Compound & Space group & Case & Functional & Remark & Result \\
\hline
tritantalum pentanitride & Cmcm & Zn substituting for Ta, occupying 8f with 6 N neighbours at an average 2.09 Å & r2SCAN meta-GGA & this charge state isn't settled & local moment on the Zn atom (charge 0, in its PAW sphere) 0.00 μB \\
HfZrO4 & Cmmm & Zn on Hf's site & r2SCAN meta-GGA & this charge state isn't settled & local moment on the Zn atom (charge +1, in its PAW sphere) 0.03 μB \\